Simulation summary

[r2SCAN meta-GGA] Y-Mg-Au-Cd compound Y3Mg2Au3Cd in Amm2, no. 38: occupation n_4d per Y atom = 2.3, centroid of the occupied Y 4d PDOS (EF = 0) = -2.10 eV, occupation n_5d per Au atom = 9.6, centroid of the occupied Au 5d PDOS (EF = 0) = -5.11 eV, occupation n_4d per Cd atom = 9.9, centroid of the occupied Cd 4d PDOS (EF = 0) = -9.05 eV
[r2SCAN meta-GGA] KAsH2 in Pmmn, no. 59: occupation n_3p per K atom = 6.0, centre of gravity of the occupied K 3p states with respect to the top of the valence band = -14.24 eV, occupation n_4s per As atom = 1.6, centre of gravity of the occupied As 4s states with respect to the top of the valence band = -10.20 eV, occupation n_4p per As atom = 4.0, centre of gravity of the occupied As 4p states with respect to the top of the valence band = -2.35 eV
[r2SCAN meta-GGA] VIrGa in P-62m: occupation n_4p per Ga atom = 2.5, centroid of the occupied Ga 4p PDOS (EF = 0) = -4.10 eV
[r2SCAN meta-GGA] V-Pd-Pt compound V2Pd3Pt in Pmm2, no. 25: occupation n_3d per V atom = 3.7, centroid of the occupied V 3d PDOS (EF = 0) = -1.86 eV, occupation n_4d per Pd atom = 9.2, centroid of the occupied Pd 4d PDOS (EF = 0) = -3.37 eV, occupation n_5d per Pt atom = 8.9, centroid of the occupied Pt 5d PDOS (EF = 0) = -3.76 eV